Computed values

## MoBr2 + H → MoBr + HBr reaction with all species adsorbed on Mo(321)
optB88-vdW//rev-vdW-DF2 results
remark: this method puts whole depositions too far uphill
reaction energy for separately adsorbed reactants and products: 2.49 eV

## surface reaction CCHCHCHCCHC_ads → CCHCHCHC_ads + CHC_ads over Ni(111)
RPBE//rev-vdW-DF2 results
remark: not checked against measurements
reaction energy for separately adsorbed reactants and products: -0.55 eV

## bare Ru(0001), reaction Hf(NMe2)4 → Hf(NMe2)3* + NMe2* (Hf(NMe2)4 = tetrakis(dimethylamido)hafnium) at a full inhibitor layer of aniline (bound by aniline → C6H6N* + ½ H2; 1.9 per nm²), 1.57 nm² cell
rev-vdW-DF2//r2SCAN+rVV10 results
remark: not checked against measurements
ΔE, separated reactants → adsorbed products: -1.01 eV

## surface reaction Al(CH3CH(CH2)CH3)2(ads) + TaF5(ads) → Al(CH3CH(CH2)CH3)2F(ads) + TaF4(ads) on Al-terminated Al3Ta(110)
RPBE//rev-vdW-DF2 results
remark: this method puts whole depositions too far uphill
reaction energy for separately adsorbed reactants and products: -0.90 eV

## otherwise H-terminated GaN(0001) with one Sc atom substituted at the nearest equivalent top-layer site not bonded to the reaction site, reaction NH2* + H* → NH3(g) (recombinative desorption) at two neighbouring top atoms (Ga-NH2 and Ga-H), H on three top atoms in four, 1.05 nm² cell
RPBE//r2SCAN+rVV10 results
remark: not checked against measurements; the surface rearranged as it relaxed
net reaction energy to the desorbed, separated products: 2.11 eV
energy of reaction to the adsorbed products (desorption not included): 1.72 eV
desorption energy E_des (gaseous product): 0.39 eV

## AlH(CH2CHCH2)(a) → AlH(a) + CH2CHCH2(a), IrAl(110), Al/Ir termination
optB88-vdW//rev-vdW-DF2 results
remark: this method puts whole depositions too far uphill
reaction energy for separately adsorbed reactants and products: -0.26 eV

## amorphous Si3N4 with surface densities of 4.3 NH2 and 4.3 NH per nm², reaction C2H3O2* + H* → AcOH at a full inhibitor layer of acetic acid (bound by AcOH + NH2* → C2H3O2* + NH3; 4.3 per nm²), 1.16 nm² cell
r2SCAN+rVV10 results
remark: this method missed its lab check on layers' densities and losses; its edge-sharing tetrahedra may be unusually reactive; one patch of a glass that a learned potential made; the slab has a lower form
heat of reaction at the DFT energy level (ΔE), to adsorbed products: 1.95 eV
ΔE_r (gaseous product desorbed): 4.13 eV
desorption energy E_des of the gas-phase product: 2.18 eV

## the reaction cyclo[CH(SiI3)CHCHCHCH]* → cyclo[CH(SiI2)CHCHCHCH]* + I* on Si-terminated C49-TiSi2(021) (axes a < c < b)
r2SCAN+rVV10//rev-vdW-DF2 results
remark: not checked against measurements
reaction energy for separately adsorbed reactants and products: -1.09 eV

## the reaction SiCl2I* → SiCl2* + I* on Si-terminated Mo3Si(110)
rev-vdW-DF2 results
remark: not checked against measurements
reaction energy for separately adsorbed reactants and products: 0.00 eV

## TaN(10-11) surface reaction Ta(NH2)Cl2* → Ta(NH)Cl2* + H* (ε phase, N-terminated slab)
RPBE//rev-vdW-DF2 results
remark: this method puts whole depositions too far uphill
reaction energy for separately adsorbed reactants and products: -1.29 eV

## clean TiN(100), reaction toluidine → C7H8N* + H* (by C-H scission, with the H going to the surface's N; toluidine = p-toluidine), 1.16 nm² cell
optB88-vdW//r2SCAN+rVV10 results
remark: not checked against measurements
ΔE, separated reactants → adsorbed products: -0.34 eV

## decomposition of adsorbed CH3CH2CH2 to adsorbed CH3CHCH2 and adsorbed H on the silicon-terminated (10-11) face of hexagonal MoSi2
r2SCAN+rVV10//rev-vdW-DF2 results
remark: not checked against measurements
reaction energy for separately adsorbed reactants and products: -0.28 eV

## the reaction CH3N* → CH2N* + H* on Si-terminated CoSi2(111)
r2SCAN+rVV10//rev-vdW-DF2 results
remark: not checked against measurements
reaction energy for separately adsorbed reactants and products: -0.29 eV

## a-MoO3 with 4.1 OH/nm² (Mo native oxide model), reaction OH* + H2 → H* + H2O, 1.46 nm² cell
HSE06-D3(BJ)//r2SCAN+rVV10 results
remark: not checked against measurements; one patch of a glass that a learned potential made
ΔE, separated reactants → adsorbed products: 1.04 eV

## *CH3C(CH2)NH2 → *CH3C(CH)NH2 + *H over Co(0001)
optB88-vdW//rev-vdW-DF2 results
remark: not checked against measurements
reaction energy for separately adsorbed reactants and products: -0.14 eV

## amorphous SiO2 with 4.1 OH per nm², reaction O-H* + Ru(cymene)(chd) → O-Ru(chd)(cymene·H)* (Ru(cymene)(chd) = (1,3-cyclohexadiene)(p-cymene)ruthenium) at a full inhibitor layer of acetic acid (bound by AcOH + OH* → C2H3O2* + H2O; 3.4 per nm²), less one molecule per cell,, 1.45 nm² cell
ωB97M-V//r2SCAN+rVV10 results
remark: not checked against measurements; one patch of a glass that a learned potential made; the slab has a lower form
ΔE, separated reactants → adsorbed products: 0.08 eV

## the reaction CH3C(CH3)O* → CH3CCH3* + O* on Al-terminated Al3Ti(110)
optB88-vdW//rev-vdW-DF2 results
remark: not checked against measurements
reaction energy for separately adsorbed reactants and products: -1.25 eV

## bare W(110), reaction HfCp(NMe2)3 → C11H22HfN3* + H* (by C-H scission; HfCp(NMe2)3 = (cyclopentadienyl)tris(dimethylamido)hafnium) at a full inhibitor layer of pyridine (bound by pyridine → C5H4N* + ½ H2; 4.7 per nm²), less one molecule per cell,, 1.48 nm² cell
optB88-vdW//r2SCAN+rVV10 results
remark: not checked against measurements; a product has no bond to the surface, and might desorb; the inhibitors move aside, over an unknown barrier
ΔE, separated reactants → adsorbed products: -0.48 eV

## reaction CH3CH(a) → CH2CH(a) + H(a) on RhSi(011) in the MnP structure with Si termination (axes b < a < c)
optB88-vdW//rev-vdW-DF2 results
remark: not checked against measurements
reaction energy for separately adsorbed reactants and products: 0.14 eV

## step-and-terrace 4H-SiC(0001) surface, H-covered, with a step height of one bilayer, reaction H* + H* → H2(g) (recombinative desorption) at two neighbouring atoms of a step's edge (C-H and C-H), 2.62 nm² cell
rev-vdW-DF2//r2SCAN+rVV10 results
remark: not checked against measurements; its electronic state is in doubt
energy of reaction to the adsorbed products (desorption not included): 4.14 eV
desorption energy E_des (gaseous product): 0.06 eV

## SiCO glass without hydrogen (carbon content 9 at.%, represented by Si42C10O64), reaction Si-C + HF → Si-F + H-C of one molecule with one Si-C bond, at one 1.97 Å bond picked for a low transition state, with the attacked Si bonded to 2 O and 2 C, and the leaving C to 4 Si at angles of 84°, 104° and 129° to the bond
r2SCAN+rVV10 results
remark: this method missed its lab check on reaction energies; the glass is a bond-switching model
net reaction energy E_rxn (reference: molecule in vacuum and empty glass matrix, negative values favorable): -0.86 eV

## dissociation of adsorbed CH3NC into adsorbed CH2NC and an adsorbed H atom on Ni-terminated δ-Ni2Si(100) (axes b < a < c)
r2SCAN+rVV10//rev-vdW-DF2 results
remark: not checked against measurements
reaction energy for separately adsorbed reactants and products: 0.59 eV

## otherwise hydrogen-covered germanium (111) surface, reaction CH3* + H* → CH4(g) (recombinative desorption) at two neighbouring top atoms (Ge-CH3 and Ge-H), 1.25 nm² cell
rev-vdW-DF2//r2SCAN+rVV10 results
remark: not checked against measurements
net reaction energy to the desorbed, separated products: 0.88 eV
energy of reaction to the adsorbed products (desorption not included): 0.73 eV
desorption energy E_des (gaseous product): 0.15 eV

## Re(0001) with 3.8 F/nm² on the terrace, etch step *ReF3 + *F → ReF4(g) (the Re is an adatom, and takes F from the terrace), 1.05 nm² cell
rev-vdW-DF2//r2SCAN+rVV10 results
remark: not checked against measurements
energy of reaction forming the adsorbed product, lowest-energy structure found: 0.21 eV

## CH3CH2CH2N(CH3)CH3_ads → CH3CHCH2N(CH3)CH3_ads + H_ads on aluminum-terminated theta-phase CuAl2(001)
r2SCAN+rVV10//rev-vdW-DF2 results
remark: not checked against measurements
reaction energy for separately adsorbed reactants and products: 0.06 eV

## a-Ta2O5 (4.7 OH/nm²), reaction [C2H3O2]* + MoO2Cl2 → Cl* + [C2H3O2]MoO2Cl* at a full inhibitor layer of acetic acid (bound by AcOH + OH* → C2H3O2* + H2O; 3.9 per nm²), 1.27 nm² cell
optB88-vdW//r2SCAN+rVV10 results
remark: not checked against measurements; in the adsorbed product the ligand only bridges to the surface; one patch of a glass that a learned potential made; the reference layer relaxed to a lower form; the slab has a lower form
ΔE, separated reactants → adsorbed products: -0.77 eV

## a-HfO2 (6.7 OH/nm²), reaction benzaldehyde → benzaldehyde* (bound by its C and its O), 1.19 nm² cell
optB88-vdW//r2SCAN+rVV10 results
remark: not checked against measurements; one patch of a glass that a learned potential made
ΔE, separated reactants → adsorbed products: -0.80 eV

## breakdown of CCCCC already adsorbed on Ni/Si-terminated NiSi(111) into CCCC* and adsorbed C
rev-vdW-DF2 results
remark: not checked against measurements; the surface itself rearranges
reaction energy for separately adsorbed reactants and products: -0.16 eV

## AlH2Cl* dissociation to AlH2* + Cl* on the Al3Sc(111) surface exposing both Al and Sc
optB88-vdW//rev-vdW-DF2 results
remark: this method puts whole depositions too far uphill
reaction energy for separately adsorbed reactants and products: -0.32 eV

## silicon-rich hydrogenated amorphous silicon nitride (SiN:H) with 13% H (modelled as Si52N56H16), reaction Si-N + NH3 → Si-NH2 + H-N of one molecule with one Si-N bond, at one 1.71 Å bond picked as typical, with the attacked Si bonded to 1 H and 3 N, and the leaving N to 3 Si at angles of 115° and 118° to the bond
rev-vdW-DF2 on r2SCAN+rVV10 geometries results
remark: the same calculation in r2SCAN+rVV10 missed its lab check on reaction energies; the glass is a bond-switching model; other bonds change too; the attacked bond doesn't fully break; includes a lasting rearrangement of the glass
net reaction energy E_rxn (reference: molecule in vacuum and empty glass matrix, negative values favorable): 1.50 eV

## Co(tmeda)Cl2* + AlH2* → Co(tmeda)Cl* + AlH2Cl* on the Al/Co-terminated CoAl(110) surface, tmeda: tetramethylethylenediamine
r2SCAN+rVV10//rev-vdW-DF2 results
remark: this method puts whole depositions too far uphill; the energy of spin polarization is rev-vdW-DF2's; the slab's lower magnetic state isn't used
reaction energy for separately adsorbed reactants and products: -1.67 eV

## surface reaction Al(CH3)2ClF* → Al(CH3)2F* + Cl* on the Al-terminated γ-TiAl(110) surface
r2SCAN+rVV10//rev-vdW-DF2 results
remark: this method puts whole depositions too far uphill; the slab's lower magnetic state isn't used
reaction energy for separately adsorbed reactants and products: 0.12 eV